First-principles data

At the r²SCAN-D4//ωB97X-D3(BJ) level, the reaction GaH2(NiPr2)(g) + e⁻ → GaH2⁻(g) + NiPr2(g) (remark: not checked against measurements) shows an Eth (thermochemical, 0 K) of 2.04 eV.